First-principles data

* TiB2 [P6/mmm], added Ta atom, having taken the site of one Ti, which it pushed off: r2SCAN QTAIM atomic charge q(Ta) 1.55 e, local magnetic moment on Ta 0 Bohr magnetons, relaxation volume ΔV_rel 22.0 Å³, closest Ta-B contact 2.39 Å, closest Ta-Ti contact 3.06 Å
* hydroxylated ZnO (wurtzite) (0001), 5.6 bridging OH/nm^2, reaction O-ZnEt* + O → O-ZnO* + Et (ligand's substitution by a radical; following O-H* + ZnEt2 → O-ZnEt* + C2H6; the grafted Zn is bonded to one O and one OH of the surface), lateral cell area of 1.08 nm²: r2SCAN+rVV10 (remark: other bonds change too; the polar slab has an unscreened field) Zn–O distance for the bond formed in the reaction, in the product 1.88 Å
* interstitially incorporated Ge in amorphous Ti₃₅Al₁₅N₅₀, initial guess: largest voids, structure relaxed, mean across sites: RPBE on r2SCAN geometries (remark: the same calculation in r2SCAN missed its lab check; a learned potential made the glass; single hops understate the barrier to diffusion) minimum single-hop barrier 1.65 eV, transition-state solution energy for the easiest hop, relative to bulk germanium 3.14 eV
* the reaction HCOOH* → CHOH* + O* on Pt(111): optB88-vdW//rev-vdW-DF2 (remark: the same calculation in rev-vdW-DF2 missed its lab check) forward barrier Ea,fwd, referenced to the adsorbed reactant 1.52 eV, ETS − E(gas-phase reactant) 0.87 eV
* (Al,Y):HfO₂, tetragonal P42/nmc, 3.12% Al plus 3.12% Y cation-site substitution with compensating vacancies on 1.56% of O sites, σ = 0, single SQS configuration, Hf₃₀AlYO₆₃: LDA (remark: the same calculation in r2SCAN+rVV10 missed its lab check; the tetragonal cell is distorted, and is tetragonal only on average) mean strain-clamped static permittivity, electronic plus ionic 37.4, lowest principal clamped static permittivity ε^S 19.9, ε2^S (static, ε1^S ≤ ε2^S ≤ ε3^S, principal values) 43.3, maximum principal value of the clamped static dielectric tensor (constant strain) 48.9
* interstitial C near the interface of SiO2 on the polar faces of 4H-SiC (model 3), 1.9 Å into the 4H-SiC from interface 1, the Si face, (0001), of 4H-SiC against SiO2, bonded to 1 C + 2 Si at charge +2, bonded to 4 Si at charge -2, Fermi level at the VBM of 4H-SiC, against graphite: HSE06 (remark: one site in one model; its depth differs with its charge; not checked against measurements) formation energy, charge state +2 3.90 eV, formation energy, charge state +1 4.52 eV
* gaseous i-Si4H10, name: isotetrasilane: binary-encounter-Bethe (BEB) theory on Hartree-Fock orbitals with an ωB97M-V threshold (remark: this method missed its lab check) peak total electron-impact ionisation cross-section 17.1 Å²
* aqueous conversion of [La(NO3)(OH)(H2O)6]⁺ (distorted dodecahedral, singlet, ligand bound by 1 O) to [La(NO3)(OH)(H2O)4]⁺ (pentagonal bipyramidal, singlet, ligand bound by 2 O), balanced by liquid water; ligand, in any protonation state: nitrate: r2SCAN-D4/SMD//B3LYP-D4 with no outer waters (remark: not checked against measurements) change in standard Gibbs free energy at 25 °C -3.0 kJ/mol
* diamond(100)-(2×1), with one H on each dimer atom, after adsorbing 2.0 O per nm², A = 1.01 nm² per surface cell: r2SCAN+rVV10 (remark: a rebuilt layer, which a real surface needn't reach; this method missed its lab check on level shifts) VBM of the upper half of the slab vs. vacuum -4.71 eV, conduction band minimum of the slab's upper half relative to vacuum -0.49 eV
* lone Cu adatom on the Au-alloyed Ru(0001) surface, with Au in 25% of top-layer sites: transition-state theory on RPBE with r2SCAN+rVV10's prefactor (remark: not checked against measurements; the added element's arrangement is assumed) adatom hop rate per path along the easy diffusion direction at 25 °C 3.6e+06 s⁻¹, adatom hop rate per path along the easy diffusion direction at 100 °C 5.1e+07 s⁻¹, adatom hop rate per path along the easy diffusion direction at 250 °C 1e+09 s⁻¹, adatom hop rate per path along the easy diffusion direction at 400 °C 5.4e+09 s⁻¹
* amorphous oxide of In and Ga in the atomic ratio 1:2, O atom (neighbours Ga at 1.90 Å (which has 4 O), Ga at 2.02 Å (5 O), In at 2.04 Å (4 O); 3.97 Å from the defect) at an O vacancy (charge +2; the missing O was bonded to 3 Ga; nearest metals Ga at 2.1 Å, Ga at 2.4 Å, Ga at 2.5 Å, In at 3.2 Å and Ga at 3.3 Å), convolved with a 1 eV broadening function, energies calibrated on the observed peak of ZnO: r2SCAN with a full core hole (remark: such values missed their lab check; a learned potential made the glass) O K-edge absorption threshold (taken at a cross-section of 0.25 Mb) 531.95 eV, center of gravity of the O K-edge absorption from 528 to 548 eV 538.62 eV, O K-edge XAS peak position (1st of 4 peaks) 533.9 eV, absorption peak position E_peak at the O K edge (peak 2 of 4) 538.3 eV, O K-edge absorption peak energy (3rd of 4 peaks) 541.7 eV, 4th peak energy in O K-XANES (of 4 peaks) 545.2 eV
* beta-Si3N4 [P63/m], P on Si's site next to interstitial O, net spin 1 μB at charge -2 and 0 μB at charge -3, in a metastable form at charge -2: DD-r2SCAN (remark: it has rearranged away from the named sites; one charge is never the lowest (negative U); such values missed their lab check) vertical photoluminescence energy for electron capture at charge -2 1.64 eV, Franck-Condon photoionization energy for electron release from charge -3 4.35 eV, vertical transition energy for radiative hole capture, initial charge state -3 2.61 eV, vertical hole photoionization energy of the defect in charge state -2 5.31 eV
* nitrogen-vacancy–fluorine complex near the interface of Al₂O₃-capped GaN(0001), distance from interface 2 6.2 Å, within GaN, (000-1) N-face in contact with Al₂O₃: r2SCAN (remark: one site in one model; a metastable level in HSE06; the same calculation in HSE06 missed its lab check) Fermi level position above the GaN VBM where the stable charge state changes between +2 and +1 2.25 eV, Fermi level position above the GaN VBM where the stable charge state changes between +1 and 0 1.83 eV
* adsorbate-free Cu(111), surface Cu atom (bonded to H and 9 Cu; level with the adsorbate-free surface's top heavy atom; one of 2 alike) beside the adsorbed product of the step AlHMe2 → AlMe2* + H*, adsorbed at an areal density of 1.14/nm²: r2SCAN on r2SCAN+rVV10 geometries (remark: the product may have lower forms) Bader effective charge of copper in the ground state 0.07 e, Bader charge on Cu in the core-hole state, including the charge of the hole 0.56 e, max–min spread in initial-state Cu 2p3/2 chemical shifts among like atoms 0.07 eV
* alpha-Al₂O₃, Be_Al, charge 0, spin 1/2, about C1 symmetry, nucleus: Al with 6 O at 1.82 to 1.97 Å, 1.87 Å from the atom with the most spin: r2SCAN on HSE06 geometries (remark: the isotropic part lacks core polarization) ²⁷Al Fermi contact coupling A_iso -23.0 MHz, ²⁷Al anisotropic hyperfine constant b (A∥ = a + 2b) 0.93 MHz
* the reactant complex of the gas-phase ligand exchange TaH3Cp2 + Al(CH3)3 → TaH2(CH3)Cp2 + AlH(CH3)2, singlet: ωB97X-D3(BJ) Ta–H distance (bond broken in the reaction) 1.78 Å, Mayer bond order (MBO) of the Ta–H bond cleaved during the reaction 0.68, Al–C distance (bond broken in the reaction) 1.98 Å, Mayer bond order (MBO) of the Al–C bond cleaved during the reaction 1.03, r_Ta–C (bond formed during the reaction) 4.02 Å, Mayer bond order of the new Ta–C bond made by the reaction 0.00